Simulation summary

| formula | space group | theory | result |
|---|---|---|---|
| lanthanum bismuth selenide (LaBi3Se6) | P21/m, no. 11 | r²SCAN+rVV10 | B0 40 GPa |
| Ca5AgAl2 intermetallic | I4/mcm, no. 140 | r2SCAN | main component Vzz of the EFG tensor at Ag -1.10 ×10²¹ V/m²; (Vxx − Vyy)/Vzz at the Ag site 0.00; main component Vzz of the EFG tensor at Al -1.66 ×10²¹ V/m²; (Vxx − Vyy)/Vzz at the Al site 0.53; size of the Al NMR quadrupolar coupling CQ 5.89 MHz; highest NQR transition frequency for Al 1.68 MHz |
| chromium manganese cobalt nitride (CrMn2CoN) | P4/mmm, no. 123 | r2SCAN | Cr 3d projected DOS at the Fermi level (states/eV per Cr atom) 0.55; Mn 3d projected DOS at the Fermi level (states/eV per Mn atom) 0.42; Co 3d projected DOS at the Fermi level (states/eV per Co atom) 0.62; N 2p projected DOS at the Fermi level (states/eV per N atom) 0.063 |
| Pd4PtAu3 intermetallic | I4/mmm, no. 139 | r2SCAN | slope of ln(magnetic moment) vs. ln(volume) 2.01; hydrostatic bulk modulus 180 GPa |
| sodium gold oxide (NaAuO) | I4/mmm, no. 139 | r2SCAN | volume 17 Å3/atom |
| MnFeAl intermetallic | I4mm, no. 107 | r2SCAN | ħω_p (intraband, unscreened) 5.80 eV; smallest principal value of unscreened ħω_p 5.75 eV; lowest plasmon excitation energy 17.11 eV; plasmonic figure of merit −ε′/ε″ at 633 nm 0.13; percentage of solar radiation absorbed by an opaque slab 41 %; luminous transmittance T_lum for a 10 nm thin film 30 % |
| Mn4SiO4(TeO3)Cl2 | P21/m | r²SCAN+U+rVV10 | elastic stiffness constant C44 6.4 GPa; elastic stiffness constant C55 28.0 GPa; elastic stiffness constant C66 32.4 GPa; elastic stiffness constant C15 -8.6 GPa; elastic stiffness constant C25 -3.2 GPa; elastic stiffness constant C35 -4.2 GPa |
| K3Tl3OsO8 | C2/m | r2SCAN | energy separation to the next valence band of the same spin 0.01 eV |
| Ag2US3 | C2/m | r2SCAN | average Ag Bader charge 0.40 e; average U Bader charge 2.12 e; average S Bader charge -0.97 e |
| YPt4Al3 intermetallic | R-3m, no. 166 | r2SCAN | ħω_p (intraband, unscreened) 5.07 eV; smallest principal value of unscreened ħω_p 3.66 eV; lowest plasmon excitation energy 18.81 eV; plasmonic figure of merit −ε′/ε″ at 633 nm 0.49; percentage of solar radiation absorbed by an opaque slab 35 %; luminous transmittance T_lum for a 10 nm thin film 24 % |
| FeNi2 intermetallic | Cmcm, no. 63 | r2SCAN | real part of the dielectric function at 633 nm -4.0; optical dielectric constant (imaginary part, 633 nm) 30 |
| strontium platinum silicide (SrPtSi3) | I4mm, no. 107 | r2SCAN | lightness (L*) 74; CIELAB red-green coordinate a* 7; CIELAB yellow-blue coordinate b* 2; C* (CIELAB color) 7 |
| silver manganese tin sulfide (Ag2MnSnS4) | I-4, no. 82 | r2SCAN | elastic stiffness constant C11 69.3 GPa; elastic stiffness constant C12 52.8 GPa; elastic stiffness constant C13 51.6 GPa; elastic stiffness constant C33 67.2 GPa; elastic stiffness constant C44 19.0 GPa; elastic stiffness constant C66 22.6 GPa |
| barium titanium antimonide (Ba4TiSb4) | P42/nmc, no. 137 | r²SCAN+rVV10 | mean Bader atomic volume of barium 31.6 Å³; mean Bader atomic volume of titanium 13.1 Å³; mean Bader atomic volume of antimony 55.5 Å³ |
| SrMn(SeO4)2 | R-3, no. 148 | r²SCAN+U shifted to the HSE06 gap | RI (long-wavelength limit) 1.79; high-frequency dielectric constant ε∞ 3.22; index of refraction at 589 nm 1.82; long-wavelength birefringence 0.038; Δn(589 nm) 0.041; νd 45 |
| Rb2K3AuP2 | P63/mmc | r²SCAN+rVV10 shifted to the HSE06 gap | RI (long-wavelength limit) 2.43; high-frequency dielectric constant ε∞ 5.91; index of refraction at 589 nm 3.34; long-wavelength birefringence 0.652; Δn(589 nm) 1.912; E_onset (direct absorption, α = 1/μm) 1.51 eV |